Sn on In's site with added H near the interface of amorphous Al2O3 on bixbyite In2O3(001), 0.9 Å into the bixbyite In2O3 from interface 1; HSE (remark: one site in one model; one charge is only metastable; the passivant doesn't stay bonded at the defect; its depth differs with its charge; this method missed its lab check); thermodynamic charge transition level ε(+2/+1) above the valence-band maximum of bixbyite In₂O₃: 5.53 eV